First-principles data

ZnAlPSe in R3m, rhombohedral / r2SCAN+rVV10 / shear modulus G 41 GPa / E 104 GPa
KNaNbOF5 in P4/nmm, tetragonal / DFT-r2SCAN / shear modulus G 13 GPa / E 35 GPa
Rh4Zn3As in Im-3m, cubic / DFT-r2SCAN / shear modulus G 84 GPa / E 221 GPa
Sc2Zn3 in Cmcm, orthorhombic / DFT-r2SCAN / shear modulus G 51 GPa / E 128 GPa
Ca5Al in Pnma, orthorhombic / DFT-r2SCAN / shear modulus G 10 GPa / E 26 GPa
ErNiSi3 in Cmmm, orthorhombic / DFT-r2SCAN / shear modulus G 95 GPa / E 230 GPa
Pd5SnTe2 in Pbam, orthorhombic / DFT-r2SCAN / shear modulus G 9 GPa / E 26 GPa
DyTh3Pd12 in P-3m1, trigonal / DFT-r2SCAN / shear modulus G 59 GPa / E 157 GPa
Y4Ga4O11 in P1 / r2SCAN+rVV10 / shear modulus G 76 GPa / E 193 GPa
SrScSi4N7 in P63mc, hexagonal / DFT-r2SCAN / shear modulus G 132 GPa / E 324 GPa
Ti4NiC2 in Cmcm, orthorhombic / DFT-r2SCAN / shear modulus G 116 GPa / E 290 GPa
Ba3Zr2O7 in I4/mmm, tetragonal / r2SCAN+rVV10 / shear modulus G 72 GPa / E 183 GPa